First-principles data

compound & space group & functional & remark & result \\
\hline
Sn3GeRuP4 & P1 & r²SCAN & - & hole effective mass (harmonic mean over directions) 1.240 mₑ; mixing enthalpy with respect to P1 Ge$_{4}$RuP$_{4}$ and P1 Sn$_{4}$RuP$_{4}$ 27.18 meV/atom \\
orthorhombic C2 Hf1 Si1 & Pmc2$_{1}$ & r²SCAN & - & hole effective mass (harmonic mean over directions) 0.444 mₑ \\
tetragonal Cs1 O4 Rb2 Tc1 & I-42m & GGA-PBEsol & doubtful & hole effective mass (harmonic mean over directions) 3.935 mₑ \\
rhombohedral B3 Ba1 Li1 N6 Sr3 & R-3m & AK13 & - & hole effective mass (harmonic mean over directions) 0.974 mₑ \\
triclinic Ca1 Ga2 P4 Sr2 & P1 & r2SCAN+D3(BJ) & - & hole effective mass (harmonic mean over directions) 0.347 mₑ \\
Cu4In4SeS7 & Imm2 & r²SCAN & doubtful: the gap is so narrow that the bands may be inverted & hole effective mass (harmonic mean over directions) 0.283 mₑ \\
tetragonal At1 N1 Th1 & P4/nmm & r2SCAN+rVV10 & - & hole effective mass (harmonic mean over directions) 0.434 mₑ \\
Mg2Zn3Se4Te & R3m & WC & - & hole effective mass (harmonic mean over directions) 0.414 mₑ \\